1. (001)-oriented Ta$_{2}$C surface in No. 60, film thickness 10.7 Å: RPBE electron work function 3.44 eV
2. (111)-oriented L12 Co$_{3}$Ta surface, film thickness 10.4 Å: PBEsol electron work function 5.03 eV
3. (110)-oriented delta-TiH$_{2}$ surface in No. 225, film thickness 4.6 Å: AM05 electron work function 2.84 eV
4. (110)-oriented PdNbY surface in No. 107, film thickness 9.1 Å: PBEsol electron work function 3.36 eV
5. (10$\bar{1}$0)-oriented anti-NiAs-type NbN surface, film thickness 5.2 Å: optB88-vdW electron work function 3.68 eV; vs measured: NbN (phase not stated): work function = 3.92 eV
6. (11$\bar{2}$0)-oriented Sc$_{2}$Y$_{2}$Si$_{3}$ surface in No. 187, film thickness 9.4 Å: r2SCAN electron work function 3.66 eV
7. 1T-TiSe2 in P-3m1, sheet, 2 layers: optB88-vdW (remark: doubtful) electron work function 5.57 eV
8. (100)-oriented NiRu surface in No. 12, film thickness 4.2 Å: PBE electron work function 4.84 eV